AlPt$_{5}$P (space group P4/mmm)
functional: DFT (PBEsol)
ratio of the highest to the lowest resistivity by direction: 1.57
phonon-limited resistivity at 300 K along the best direction: 14.90 μΩ cm
resistivity at 300 K of a square wire 8 nm wide: 46.8 μΩ cm